DFT results

Compound, Symmetry, System, Functional, Remark, Metastable (8-/7-) thermodynamic transition level above the valence band edge [eV]
o-hafnium(IV) oxide, "Pca21, no. 29", Sc_Hf-Ta_Hf, r2SCAN, some electrons of Sc_Hf–Ta_Hf(-8) may be the host's own; Sc_Hf–Ta_Hf(-8) may not be converged, 5.04